DFT results

t-ZrO₂:Tm (P42/nmc) with 6.25% Tm on the cation sublattice and 1.56% charge-compensating V_O on the O sublattice, zero stress, one Zr₃₀Tm₂O₆₃ special quasirandom structure (SQS)
functional: DFT-HSE06
remark: not checked against measurements
mean optical permittivity: 4.68

uncovered (111) face of copper, surface Cu atom (bonded to 9 Cu, and to Mo of the adsorbate; 0.2 Å below the adsorbate-free surface's top heavy atom) beside the adsorbed product of the step MoCl4* → MoCl3* + Cl* (earlier: MoCl5 dissociates at its bond to Cl), surface concentration Γ = 1.14 nm⁻²
functional: r²SCAN ΔSCF on r²SCAN+rVV10 geometries
remark: its lab check passed, but had no case like this; the product may have lower forms
core-level Cu 2p3/2 binding energy (from the Fermi level, calibrated to one measured line): 933.03 eV
core-level Cu 2p3/2 binding-energy shift (relative to the substrate's own line): 0.22 eV
initial-state part of the Cu 2p3/2 shift (relative to the substrate's own line): 0.43 eV
final-state (screening) part of the Cu 2p3/2 shift (relative to the substrate's own line): -0.21 eV

gallium zinc oxide (amorphous, 1 Ga per 2 Zn), O atom (bonded to 3 Zn at 1.86 to 1.87 Å), quenched structure 3, no defects
functional: HSE06 on r²SCAN geometries
remark: such values missed their lab check; a learned potential made the glass
quadrupole coupling C_Q of ¹⁷O: 4.11 MHz

indium zinc oxide (amorphous, 1 In per 5 Zn), Zn atom (bonded to 4 O; 3.93 Å from the defect) at an O vacancy (charge +2; the missing O was bonded to 2 In and 2 Zn; nearest metals Zn at 2.0 Å, In at 2.4 Å, Zn at 2.6 Å, In at 2.9 Å and Zn at 3.3 Å)
functional: DFT-r2SCAN
remark: such values missed their lab check; a learned potential made the glass
quadrupole coupling C_Q of ⁶⁷Zn: -17.3 MHz
field-gradient asymmetry η: 0.78